First-principles data

## Cu(111) (clean surface), surface Cu atom (bonded to 9 Cu, and to Si of the adsorbate; level with the adsorbate-free surface's top heavy atom; one of 2 alike) beside reacted SiH3(OH) (split into H3OSi (on Cu) and H (on Cu)), surface coverage 1.14 nm⁻²
RPBE ΔSCF on r2SCAN+rVV10 geometries results
remark: its lab check passed, but had no case like this; other products may be lower
Cu 2p3/2 binding energy (referenced to the Fermi level, calibrated to one measured line): 932.86 eV
XPS chemical shift of Cu 2p3/2 from the substrate component: 0.05 eV